Computed values

AM05 run on double perovskite Ba2LiOsO6, neutral Ba vacancy (V_Ba), 40-atom cell, from the pure elements (remark: doubtful: it includes the strain energy of another functional's geometry) finished: formation energy = 6.35 eV
HSE run on half-Heusler LiAlSi, neutral Si-on-Al antisite (Si_Al), 48-atom cell, from the pure elements (remark: doubtful: it includes the strain energy of another functional's geometry) finished: formation energy = 1.40 eV
HSE run on monoclinic Ga5AlSb6 in Pm, no. 6, neutral Sb vacancy (V_Sb) (site 6 of 6), 24-atom cell, from the pure elements (remark: doubtful: it includes the strain energy of another functional's geometry) finished: formation energy = 3.34 eV
GGA-PBEsol run on Tl2SnTe5 in Fmmm, neutral Tl-on-Te antisite (site 2 of 4), 32-atom cell, from the pure elements (remark: doubtful) finished: formation energy = 0.12 eV